Calculated properties

At the GGA-PBEsol level, CdCuAgSiS4 (No. 82) shows a CBM effective mass of 0.17 mₑ.